Computed values

Formula, Symmetry, Case, Method, Result
Mg₄Mn₃CdS₄Te₄, Cm, -, SevenNet-0 (machine-learned potential), G_Hill 11.36 GPa; E_VRH 31.35 GPa; maximum phonon frequency at Γ (simulation cell) 315.6 cm⁻¹; mixing enthalpy with respect to Pmc21 MgCdSTe and Pmc21 MgMnSTe -1.64 meV/atom; Voigt-Reuss-Hill Poisson ratio ν_VRH 0.380; polycrystalline longitudinal elastic wave velocity vl 3.947 km s⁻¹
MgSc4AgZn2, R-3m, "(11-20) surface, 7.2 Å film", HSE, calculated electronic band gap 0.0 eV
Ta₅Au, Cmmm, -, r²SCAN, volume per atom 18 Å³ per atom
La3ZrSb5, P63/mcm, -, GGA-PBEsol, average DOS within approximately ±0.4 eV of the Fermi level 0.332 states/eV per atom
BaSrSH₂, C2/m, -, r²SCAN-L, volume per atom 23 Å³ per atom
Ca₃Pt₄Si₂, C2/m, "(010) slab, film thickness 8.5 Å", rMS-RPBEl, average DOS within approximately ±0.2 eV of the Fermi level 0.490 states/eV per atom
ordered Sr₀.₅Ca₀.₅LaAgTe₃, Pm, -, PET-OMat-S+D3(BJ) (machine-learned potential), compression modulus 39 GPa
MgAgAs-type ErAuSn, -, -, v2-sregTM, calculated electronic band gap 0.0 eV
La₂Rh, -, "slab cut parallel to the (112̄0) plane, thickness ≈ 8 Å", optB88-vdW, average DOS within approximately ±0.2 eV of the Fermi level 1.206 states/eV per atom
RaB₂SnO₆, R3̄, "P(O) center, 1 out of 18", HSE, calculated width of the largest electronic gap close to EF 2.450 eV; calculated HOMO-LUMO gap 2.450 eV; total spin moment ms of the cell 1 μB; maximum local spin moment 0.314 μB
La₂PTe, R3m, -, GGA-PBEsol, average DOS within approximately ±0.2 eV of the Fermi level 0.639 states/eV per atom; mean Fermi speed 3.103 10⁵ m/s; G_Hill 35.00 GPa; E_VRH 89.55 GPa; c11 99.34 GPa; c12 44.31 GPa
Ti₂MoFe, P4/mmm, "(110) slab, film thickness 8.5 Å", PET-OMat-S (machine-learned potential), surface formation energy 2.2 J/m²
Na₂RuF₆, P3̄1m, "Mg(Na) center, 1 out of 6", BEEF-vdW, average DOS within approximately ±0.4 eV of the Fermi level 0.388 states/eV per atom; degree of spin polarisation around EF -97.76 %; total spin moment ms of the cell 4.999 μB; maximum local spin moment 1.328 μB
Ti₅Ni₄P₄, P1̄, "Co(Ni) center, 1 out of 8", PET-OMat-S (machine-learned potential), substitution energy E_sub 0.2 eV
CaYPt4In2, P-6m2, "neutral In-on-Y antisite, 32-atom cell", r²SCAN, average nearest-neighbor outward relaxation at the defect site -0.050 Å; largest displacement magnitude among host-lattice atoms 0.056 Å
SrSb₂, P2₁/m, -, r²SCAN-L, average DOS within approximately ±0.2 eV of the Fermi level 0.186 states/eV per atom